First-principles data

At the HSE12 level, Pt4NiPd3Si4 (I-42m) shows a computed band gap of 0.0 eV.
According to PBEsol, InGa4P4Sb (R3m) has an elastic constant C$_{44}$ of 34.51 GPa, a Poisson's ratio (Hill) of 0.266, an empirically predicted hardness H$_V$ of 5.925 GPa, a longitudinal sound speed in the polycrystalline material of 5.130 km s⁻¹, a polycrystalline shear wave velocity of 2.897 km s⁻¹ and a Debye temperature from elastic constants of 338.8 K.
According to r2SCAN, Cs$_3$F$_4$Tl (No. 160) has a lowest q = 0 optical phonon frequency ν$_{opt}$ (minus sign if imaginary) of 34.62 cm-1.
At the PBEsol level, Bi$_2$BrSe$_4$Tm (No. 123) (remark: without LO-TO splitting) shows a highest Γ-point phonon frequency of 175 cm-1.
According to HSE06, CsLiZnF6 (P312) (+1.5% shear strain between [11-20] and [1-100]) has a strain energy of -25.64 meV atom⁻¹ and a shear stress component of -0.400 GPa.
According to HSE06+D3, HfS$_2$Se$_2$Zr (No. 8) (+3% uniaxial strain along [010]) has a lattice constant a of 13.78 Å, a b of 3.809 Å, a lattice constant c of 6.361 Å, a density of 5.481 g/cc, an average nearest-neighbour interatomic distance of 2.578 Å and a shortest S–X distance (X in the first shell) of 2.522 Å.
According to HSE06, BMg$_3$N$_3$ (No. 123) (at 4 GPa) has a computed E$_g$ (direct) of 1.549 eV.
According to MS2, Sn4PbSi3 (R3m) has an electronic density of states near the Fermi level (within about 0.2 eV) of 0.112 states/eV per atom.
According to vdW-DF2, CNTaTi (No. 160) has a (ρλ)_ab of 7.056 10⁻¹⁶ Ω m² and a product of resistivity and electron mean free path along the c direction of 13.46 10⁻¹⁶ Ω m².
According to PBEsol, AlInPt$_2$Zn$_4$ (No. 187) has an electronic density of states near the Fermi level (within about 0.2 eV) of 0.241 states/eV per atom, a VRH shear modulus G of 29.44 GPa, an isotropic Young's modulus in the Voigt–Reuss–Hill (VRH) scheme of 81.93 GPa, an elastic constant C$_{11}$ of 192.1 GPa, an elastic constant C$_{12}$ of 140.3 GPa and an elastic constant C$_{13}$ of 77.66 GPa.
According to r2SCAN, SrPdF6 (Fm-3m) (+3% biaxial strain in the (001) plane) (remark: without LO-TO splitting) has a highest Γ-point phonon frequency of 604 cm-1.
According to HSE06, Cd$_2$HgSSe$_2$ (No. 1) has an electron band mass of 0.09 m_0.